Computed values

Crystal, Space group, Case, Functional, Remark, Calculated band gap [eV], expt.
tetragonal WO3, P4/ncc, "+3.6% biaxial strain in the (001) plane, other dimensions held", WC, -, 0.36, "unstrained WO3 (γ, monoclinic I): band gap = 2.6 eV (298 K)"
ScNbN2O, Cmmm, -1% uniaxial strain along [010], HSEsol, -, 2.12, -
Ge3N4, I-43d, -, HSE06@PBE, -, 3.16, -
ZrHfO4, Pnc2, -, PBE, -, 4.42, -
Cs2SeBr6, Fm-3m, +1% biaxial strain in the (001) plane, r2SCAN+D3(BJ)-ATM, -, 2.03, -
GaAlAsSb, Pmm2, -, HSE06@PBE, -, 0.66, -
TaHf5, P-62m, on the lattice of ScHf5, PBE, -, 0.00, -
PbZrO2Se, P4/mmm, -, LDA, -, 0.97, -
CrAlO2Cl2, Pmm2, -, HSE06, -, 3.64, -
P2Se5, Fdd2, -, MS2, -, 0.82, -
SrAs2O6, P-31m, -, HSE06@PBE, -, 5.27, -
Na3BrI2, P-3m1, +2% biaxial strain in the (0001) plane, GW (G0W0 from PBE), -, 5.34, -
InGaY2N4, P-42m, "+1.5% biaxial strain in the (100) plane, other dimensions held", AM05, -, 0.40, -
Zr2HfN3, P-3m1, -, PBEsol, -, 0.00, -
InAlGe, P63/mmc, at 4 GPa, PBEsol, -, 0.00, -
Pb2TiSnO6, P4/mmm, at 15 GPa, LDA (VWN), -, 1.77, -
Bi3SbTe6, Pm, +1.2% uniaxial strain along [100], optB88-vdW, -, 0.35, -
MgZnW2O8, P2, -2.4% uniaxial strain along [001], HSE06@PBE, -, 4.95, -
InGa4Al3Sb8, R3m, -, PBE+D4, doubtful: the gap is so narrow that the bands may be crossed or inverted, 0.09, -
AgIn, C2/m, "+3% biaxial strain in the (001) plane, other dimensions held", r2SCAN+SOC, -, 0.00, -
NdLaBr4, -, "atomically thin sheet, +6% biaxial strain in its plane", RPBE, -, 0.00, -
CrNbS4, Cmmm, spins alternating (010) planes, PBEsol, -, 0.00, -
AlB5N6, P-6m2, at 1 GPa, HSE06@PBE, -, 5.13, -
L21 MnPd2Sb, -, +0.8% uniaxial strain along [001], PBEsol, -, 0.00, -